hexagonal AuZn5 (P-62m, No. 189) (-0.5% isotropic strain within the (0001) plane) was studied in DFT (PBEsol), where its N(E) within ~0.2 eV of EF equals 0.184 states/eV per atom, its total energy per atom referenced to zero strain equals 0.536 meV/atom and its half-trace of the in-plane stress tensor (compression negative) equals -0.993 GPa.